First-principles data

Task: estimate the r2SCAN+U result for KSrUBr6 (P-31c).
Answer: valence-band separation Ev1 − Ev2 within the VBM spin channel 0.00 eV and magnitude of the VBM offset between spin channels 2.47 eV

Task: estimate the DFT (r2SCAN) result for Pd3NiTiZr2As4 (Pm).
Answer: ρλ figure of merit along the worst transport axis 180 ×10⁻¹⁶ Ω m²